Calculated properties

We ran HSE on the complex formed by the C interstitial and the H interstitial in diamond cubic Si (charge 0, spin 1/2, about C1 symmetry, nucleus: Si with 4 Si at 2.36 to 2.43 Å, 5.69 Å from the atom with the most spin) and found that its net spin on the atom (in its Voronoi cell) is 0.044 electrons, its net s spin on the atom (in its PAW sphere) is 0.008 electrons and its net p spin on the atom (in its PAW sphere) is 0.015 electrons.